DFT results

Compound; Space group; Method; ρ [g/cc]; Decomposition energy ΔEd (compound minus competing phases) [meV/atom]; Cohesive energy (E_coh) [eV/atom]; Total DOS at the Fermi energy [per eV per atom]
As2 U1; #129; r2SCAN meta-GGA; 9.80; -50; 4.62; 0.46